Calculated properties

Li2ZnGeS4 [Pc, No. 7], temp. 600 K
functional: r2SCAN
cubic-to-harmonic force ratio in percent at classical thermal displacements: 28
percentage of the inverse lifetime of heat-carrying phonons due to four-phonon collisions: 18
coherences' conductivity κC as a percentage of total lattice thermal conductivity: 7

Cu2Ge3O8 [C2/m, No. 12], temp. 300 K
functional: r2SCAN
cubic-to-harmonic force ratio in percent at classical thermal displacements: 13
percentage of the inverse lifetime of heat-carrying phonons due to four-phonon collisions: 4
coherences' conductivity κC as a percentage of total lattice thermal conductivity: 4

CaSn2O3 [Pnma, No. 62], temp. 300 K
functional: r²SCAN+rVV10
cubic-to-harmonic force ratio in percent at classical thermal displacements: 20
percentage of the inverse lifetime of heat-carrying phonons due to four-phonon collisions: 7
coherences' conductivity κC as a percentage of total lattice thermal conductivity: 3

BiZnInS4 [Imma, No. 74], temp. 300 K
functional: r2SCAN
cubic-to-harmonic force ratio in percent at classical thermal displacements: 20
percentage of the inverse lifetime of heat-carrying phonons due to four-phonon collisions: 10
coherences' conductivity κC as a percentage of total lattice thermal conductivity: 10

Dy2NiMnO6 [P21/c], at 600 K
functional: r²SCAN+U
cubic-to-harmonic force ratio in percent at classical thermal displacements: 20
percentage of the inverse lifetime of heat-carrying phonons due to four-phonon collisions: 10
coherences' conductivity κC as a percentage of total lattice thermal conductivity: 15

FePt3O8 [P63mc], at 600 K
functional: r2SCAN
cubic-to-harmonic force ratio in percent at classical thermal displacements: 18
percentage of the inverse lifetime of heat-carrying phonons due to four-phonon collisions: 5
coherences' conductivity κC as a percentage of total lattice thermal conductivity: 5

YVO3 [P63cm, No. 185], temp. 600 K
functional: r²SCAN+U
cubic-to-harmonic force ratio in percent at classical thermal displacements: 23
percentage of the inverse lifetime of heat-carrying phonons due to four-phonon collisions: 6
coherences' conductivity κC as a percentage of total lattice thermal conductivity: 15

gamma-MoC [P-6m2], at 600 K
functional: r2SCAN
cubic-to-harmonic force ratio in percent at classical thermal displacements: 13
percentage of the inverse lifetime of heat-carrying phonons due to four-phonon collisions: 5
coherences' conductivity κC as a percentage of total lattice thermal conductivity: 0.00